{"formula": "BaPtIn", "sg": "Pnma", "xc": "r²SCAN+rVV10", "volume [Å³ per atom]": 26.1}
{"formula": "Ba3Ge8O27Si4", "sg": "C2, monoclinic", "case": "Cr substituting for Ge", "xc": "the study of a defect (r²SCAN, against HSE06's band edges)", "defect's formation energy in mid-gap, under the growth that favours it [eV]": 0.57}
{"formula": "Co(PO2Cl2)Cl·H2O", "sg": "P21/c", "xc": "r²SCAN+U+rVV10", "density [g/cm³]": 2.76, "energy above competing phases [meV/atom]": 72}
{"formula": "terbium sesquiselenide", "sg": "Fddd, orthorhombic", "xc": "r2SCAN", "bulk modulus [GPa]": 45}
{"formula": "ordered Ge0.125Si0.875", "sg": "P-43m, cubic", "xc": "the study of doping limits (r²SCAN+rVV10, against HSE06's band edges)", "p-type doping limit above the valence-band top [eV]": -1.44, "n-type doping limit below the conduction-band bottom [eV]": -1.33}
{"formula": "Ga2Se4Zr", "sg": "P3m1, trigonal", "xc": "HSE06", "computed least direct gap [eV]": 1.88, "computed band gap with spin-orbit coupling [eV]": 1.01, "density [g/cm³]": 4.60, "energy above competing phases [meV/atom]": 1}
{"formula": "Ir3La", "sg": "R-3m, rhombohedral", "xc": "r2SCAN", "computed band gap [eV]": 0.00, "expt.": "band gap = 0 eV (a metal, no gap)"}
{"formula": "palladium(II) selenite", "sg": "P21/m, monoclinic", "xc": "HSE06", "computed least direct gap [eV]": 3.22}
{"formula": "Ge3KSn2", "sg": "R-3m, rhombohedral", "xc": "r2SCAN", "net moment [μB per atom]": 0.00}
{"formula": "Ca8Pt", "sg": "Fm-3m, cubic", "xc": "r2SCAN", "density [g/cm³]": 2.41, "energy above competing phases [meV/atom]": 9, "cohesive energy [eV/atom]": 2.76, "states at Fermi level [per eV per atom]": 0.95}
{"formula": "Ac3AlO6", "sg": "P21/c, monoclinic", "xc": "r2SCAN", "bulk modulus [GPa]": 137}
{"formula": "BiLa3O4Se3", "sg": "Amm2, orthorhombic", "case": "(100) surface plane", "xc": "r2SCAN", "surface energy [J/m²]": 0.70}
{"formula": "Y2S3", "sg": "Pnma", "xc": "HSE06", "computed band gap [eV]": 1.55, "expt.": "Y2S3 (monoclinic, P21/m): band gap = 2.58 eV"}
{"formula": "ZnAl2P2S", "sg": "P3m1", "xc": "r2SCAN", "bulk modulus [GPa]": 85}
{"formula": "AlLiMg2S4", "sg": "Pmn21, orthorhombic", "xc": "r2SCAN", "bulk modulus [GPa]": 52}
{"formula": "AlO6PaPb2", "sg": "R3, rhombohedral", "case": "N substituting for O", "xc": "the study of a defect (r²SCAN, against HSE06's band edges)", "peak energy of the acceptor's emission [eV]": 1.88, "defect's classical barrier to capture [eV]": 1.17}